Computed values

[MS0] monoclinic Cu2HgS3SeSi(010) slab in Cm, 3.9 Å slab: ionization energy = 5.8 eV
[optB88-vdW] tetragonal CrN7Ti4Zr2 in I4/mmm (remark: not the ground state): density of states within about 0.4 eV of the Fermi energy = 0.433 states/eV per atom, spin polarization P close to the Fermi level = -2.28 %, maximum local spin moment = 2.308 μB
[DFT-PBEsol] orthorhombic As2Ni4Sb2Zr3 in Fmm2, v_{As}^{×} defect, periodic cell with 33 atoms (remark: doubtful): total spin magnetic moment of the cell = 0.362 μB, maximum local spin moment = 0.034 μB
[MS1] TaNi2Te3 in P21/m, sheet, 2 layers: density of states within about 0.2 eV of the Fermi energy = 0.418 states/eV per atom
[HISS] BaSr2CrF8 in P-1, (110) surface, 3.5 Å film: theoretical E_g = 5.8 eV
[DFT (LDA)] BaScSi in P4/nmm (remark: doubtful: it includes the strain energy of another functional's geometry): formation energy from the elements = -0.5 eV per atom
[vdW-DF3-opt2] Zr2CoGa in P21/m, (010) surface, 5.6 Å film: theoretical E_g = 0.0 eV
[EV93] monoclinic GaIr2Ti8(110) slab in C2/m, 8.2 Å slab: vacuum work function = 3.0 eV